Computed values

formula, system, theory, remark, H–O bond length of the newly formed bond in the product [Å]
amorphous HfO2 with 6.7 OH/nm², "reaction C4H12NSi* + H2O → C4H13NOSi + H* at a full inhibitor layer of bis(dimethylamino)dimethylsilane (bound by SiMe2(NMe2)2 + H* → SiC4H12N* + C2H7N; 1.7 per nm²), lateral cell area: 1.19 nm²", r²SCAN+rVV10, one patch of a glass that a learned potential made, 0.96